First-principles data

OH-terminated α-cristobalite SiO2(101) with 4.9 single Si-OH groups per nm², band of the bend of OH bonded to Si (mixed with the Si-O stretch of OH bonded to Si; motion of the slab's own bonds; 2 modes per cell) at the reacting site before the step O-H* + SiMe2(NMe2)2 → O-SiMe(NMe2)2* + CH4, in-plane cell area of 1.6 nm² / PBEsol (remark: not checked against measurements; rough, from few k-points) / infrared intensity (per cell, summed over both in-plane directions): 230 km/mol